First-principles data

At the r2SCAN0 level, InAl3P4 in Amm2 (+2% biaxial strain in the (100) plane) shows a calculated smallest direct gap of 2.877 eV.